Simulation summary

We ran harmonic transition-state theory on RPBE//rev-vdW-DF2 on the reaction Ru(C2H5)Cp(CO)2* → Ru(cyclo[CCHCHCHCH])(C2H5)(CO)2* + H* on Ru(0001) precovered with 10.1 O per nm² (1.59 nm² cell) (remark: any barrier to entering the layer is left out; may be too fast, as any rise to the separated fragments isn't counted) and found that its log10 of the reaction probability per collision from the gas (300 °C, if the layer doesn't block it) is -21.4.

When Ir(hfac)(CO)2* → Ir(hfac)(CO)* + CO* on Ir(111) at 11.2 Al per nm² precoverage (1.61 nm² cell, hfac: hexafluoroacetylacetonate) is calculated with harmonic transition-state theory on RPBE//rev-vdW-DF2 (remark: the surface itself rearranges; the search may have missed a lower arrangement of the layer; may be too fast, as any rise to the separated fragments isn't counted), the log10 of the reaction probability per collision from the gas (300 °C) is 0.0.

When the reaction AlH3(N(CH3)3)* → AlH2(N(CH3)3)* + H* on Mo(110) precovered with 2.3 acac per nm² (1.75 nm² cell, acac: acetylacetonate) is calculated with harmonic transition-state theory on r2SCAN+rVV10//rev-vdW-DF2 (remark: the same calculation in rev-vdW-DF2 missed its lab check on clean surfaces' barriers; the layer has a lower arrangement that the search missed; may be too fast, as any rise to the separated fragments isn't counted), the log10 of the reaction probability per collision from the gas (300 °C, if the layer doesn't block it) is 0.0.

When the reaction RhCl(PF3)2* → Rh(PF3)2* + Cl* on Rh(211) precovered with 7.3 CO per nm² (1.78 nm² cell) is calculated with harmonic transition-state theory on rev-vdW-DF2 (remark: this method missed its lab check on clean surfaces' barriers; may be too fast, as any rise to the separated fragments isn't counted), the log10 of the reaction probability per collision from the gas (300 °C, if the layer doesn't block it) is 0.0.

We ran harmonic transition-state theory on optB88-vdW//rev-vdW-DF2 on the reaction Al(N(CH3)2)3* → Al(N(CH3)2)2* + N(CH3)2* on Al-terminated θ-CuAl2(001) precovered with 1.1 iPr-amd per nm² (1.83 nm² cell, iPr-amd: N,N'-diisopropylacetamidinate) (remark: the same calculation in rev-vdW-DF2 missed its lab check on clean surfaces' barriers; may be too fast, as any rise to the separated fragments isn't counted) and found that its log10 of the reaction probability per collision from the gas (300 °C, if the layer doesn't block it) is 0.0.

When the reaction Ti(N(CH3)2)3(Cp)* → Ti(N(CH3)2)2(Cp)* + N(CH3)2* on Si-terminated C54-TiSi2(111) precovered with 7.7 CH3 per nm² (lateral cell area: 1.82 nm²) is calculated with harmonic transition-state theory on r2SCAN+rVV10//rev-vdW-DF2 (remark: the same calculation in rev-vdW-DF2 missed its lab check on clean surfaces' barriers; the barrier may be too high, as the path starts above the reactants' lowest state; the surface itself rearranges; the layer rearranges into a higher form than its reference, and a lower one may exist; may be too fast, as any rise to the separated fragments isn't counted), the log10 of the reaction probability per collision from the gas (300 °C, if the layer doesn't block it) is -20.1.

We ran harmonic transition-state theory on RPBE//rev-vdW-DF2 on the reaction Ni(CH2CHCH2)(Cp)* → Ni(Cp)* + CH2CHCH2* on Al/Ni-terminated NiAl(110) precovered with 2.1 CH3CH(CH2)CH3 per nm² (lateral cell area: 0.94 nm²) (remark: the path may rise further; only an estimate, as no saddle converged; may be too fast, as any rise to the separated fragments isn't counted) and found that its log10 of the reaction probability per collision from the gas (300 °C, if the layer doesn't block it) is -21.8.